DFT results

Q: What does PBEsol give for rhombohedral MgPb₃SnS₅(112̄0) (space group R3m, No. 160) (film thickness 4.0 Å)?
A: The conduction band minimum below the vacuum level is 3.0 eV.

Q: What does PBEsol give for boron substituting for carbon (BC) (site 1 of 4) in orthorhombic Si₈C₇Ge (space group Amm2, No. 38) (1-in-14 replacement)?
A: The energy of substitution is 1.0 eV.

Task: estimate the WC result for a neutral Hf vacancy (site 2 of 2) in Hf2TaAlC3 (space group R3m) (28-atom cell).
Answer: electronic DOS in a window of about ±0.4 eV centered on the Fermi energy 0.418 states/eV per atom

Q: What does PBEsol give for monoclinic Ba₆Au₃Cu₉Zn₂As₁₀ (space group P2, No. 3) (two widely spaced dopants)?
A: The electronic DOS in a window of about ±0.4 eV centered on the Fermi energy is 0.312 states/eV per atom.

Q: What does r2SCAN give for tetragonal Ta₂NbMo₅ (space group I4/mmm, No. 139)?
A: The electronic DOS in a window of about ±0.4 eV centered on the Fermi energy is 0.544 states/eV per atom.

Task: estimate the HSEsol result for trigonal Hg₂Zn₂SeTe₃(112̄0) (space group P3m1, No. 156) (film thickness 8.7 Å).
Answer: VBM depth below vacuum 5.8 eV

Task: estimate the PBEsol+DMFT result for tetragonal Ir₅Co₄(100) (space group I4/mmm, No. 139) (film thickness 7.8 Å) (remark: not the ground state).
Answer: long-time d-shell moment in the paramagnet (maximum over sites) 1.292 μ_B, largest equal-time local magnetic moment of any d shell 1.783 μ_B and quasiparticle mass renormalisation 2.341

Task: estimate the SevenNet-0+D3(BJ) (machine-learned potential) result for the neutral phosphorus vacancy (VP) (site 2 of 8) in monoclinic In₃GaAl₄P₈ (space group Pm, No. 6) (relative to the pure elements, supercell of 32 atoms).
Answer: E_f 3.5 eV

Q: What does HSE06 give for lanthanum substituting for yttrium (LaY) in orthorhombic YNi₃Zn₂ (space group Cmmm, No. 65) (1-in-6 replacement)?
A: The electronic DOS in a window of about ±0.4 eV centered on the Fermi energy is 0.430 states/eV per atom.

Q: What does PBEsol give for a neutral Y vacancy in YRuIn3 (space group Pm-3m) (30-atom cell)?
A: The electronic DOS in a window of about ±0.4 eV centered on the Fermi energy is 0.507 states/eV per atom.

Task: estimate the WC result for arsenic substituting for bismuth (AsBi) in tetragonal Mg₂InBi (space group P4/mmm, No. 123) (1-in-8 replacement).
Answer: electronic DOS in a window of about ±0.4 eV centered on the Fermi energy 0.381 states/eV per atom

Q: What does vdW-DF3-opt2 give for rhombohedral Ba₂SrAg(112̄0) (space group R3m, No. 160) (film thickness 9.0 Å)?
A: The electronic DOS in a window of about ±0.2 eV centered on the Fermi energy is 1.438 states/eV per atom.

Q: What does r2SCAN give for orthorhombic Ag₂ZnGeSe₄ (space group Fmm2, No. 42)?
A: The a is 7.964 angstrom, the cell parameter along the b axis is 7.967 angstrom, the cell parameter along the c axis is 12.53 angstrom, the crystallographic density D_x is 5.596 g/cm³, the average nearest-neighbor distance ⟨d_NN⟩ is 2.465 angstrom and the average nearest-neighbor distance around Ag (CN = 4) is 2.633 angstrom.

Q: What does PBEsol give for orthorhombic HfPtPd₂(001) (space group Cmcm, No. 63) (film thickness 6.9 Å)?
A: The surface formation energy is 1.9 J m-2.

Task: estimate the r2SCAN result for zirconium substituting for lanthanum (ZrLa) in monoclinic LaScGeO₅ (space group C2/c, No. 15) (1-in-4 replacement).
Answer: net spin magnetization integrated over the cell 1 μ_B and largest local spin magnetic moment μ_spin 0.425 μ_B

Q: What does HSE06 give for tetragonal TlInF₃ (space group I4/mmm, No. 139)?
A: The atomic volume is 19 Å3/atom.

Task: estimate the r2SCAN-L result for trigonal Nb₂CN (space group P3m1, No. 156).
Answer: electronic DOS in a window of about ±0.4 eV centered on the Fermi energy 0.395 states/eV per atom

Q: What does LDA give for tetragonal CuGaAl(100) (space group P4/nmm, No. 129) (film thickness 10.2 Å) (remark: doubtful)?
A: The electronic DOS in a window of about ±0.2 eV centered on the Fermi energy is 0.286 states/eV per atom.

Task: estimate the HSE12s result for rhombohedral ScHfP₂(101̄0) (space group R3̄m, No. 166) (film thickness 10.6 Å).
Answer: workfunction 4.2 eV

Q: What does AM05 give for gallium substituting for nickel (GaNi) (next to 2 Ag, 4 Cu, 4 Ni and 2 Sn) in orthorhombic Ni₈AgCu₄Sn₃ (space group Pmmm, No. 47) (1-in-16 replacement)?
A: The electronic DOS in a window of about ±0.4 eV centered on the Fermi energy is 0.501 states/eV per atom.

Q: What does HSE06 give for a neutral oxygen interstitial (Oᵢ) in monoclinic ordered GeS₀.₂₅Te₀.₇₅ (space group Cm, No. 8) (supercell size: 32 atoms)?
A: The computed largest eigenvalue gap in the neighborhood of the Fermi level is 0.399 eV and the computed HOMO-LUMO gap is 0.399 eV.

Task: estimate the r2SCAN result for Hg substituting for Al (next to 3 Ir, 2 Ni and 3 Rh) in IrRhNiAl3 (space group P3m1) (1 in 18).
Answer: electronic DOS in a window of about ±0.4 eV centered on the Fermi energy 0.477 states/eV per atom

Q: What does TASK give for orthorhombic ordered K₀.₂Na₀.₈I (space group Immm, No. 71)?
A: The effective mass of electrons is 0.35 m_e.

Q: What does B3LYP give for BaMoO4 (space group C2/c)?
A: The computed largest eigenvalue gap in the neighborhood of the Fermi level is 5.847 eV and the computed HOMO-LUMO gap is 5.847 eV.
In the lab, BaMoO4 (scheelite, I41/a) shows an optical gap of 4.3 eV (powder, solid-state synthesis at 900 C, crystallite size 154 nm, UV-Vis absorption).